Calculated properties

| formula | space group | system | method | E_form [eV atom⁻¹] |
|---|---|---|---|---|
| ZrAsTe | P4/nmm | - | r²SCAN+rVV10 | -1.0 |
| tantalum aluminum boride TaAlB4 | P6/mmm | - | r2SCAN | -0.4 |
| Zn7CrHf8F48 | C2/m | - | PBE0 | -3.4 |
| Ru-Be-Ga compound Ru2Be2Ga | I4/mmm | - | r2SCAN | -0.2 |
| Ti-Mo-Ga compound Ti3MoGa2 | Cmmm | - | r2SCAN | -0.5 |
| aluminum vanadium oxide Al2V2O7 | C2/c | - | r²SCAN+U | -2.8 |
| cubic antiperovskite Na3OBr | - | - | r²SCAN+rVV10 | -1.6 |
| thallium tantalum nitride TlTa63N64 | Fm-3m | spin-paired calculation | r2SCAN | -0.9 |
| iridium tungsten selenide IrW7Se16 | Amm2 | - | r²SCAN+rVV10 | -0.5 |
| TbPS4 | I4_1/acd | - | HSE06 | -1.2 |
| Ag2Al2TeSe3 | C2 | - | HSEsol | -0.7 |
| Y15ScAu16 | Fm-3m | - | r2SCAN | -0.9 |